MoOs5Si4 (P4/mmm)
functional: r2SCAN
volume per atom: 13 Å³ per atom

Cs2Pt3Te2O12 (P-1)
functional: HSE06
calculated bandgap: 2.9 eV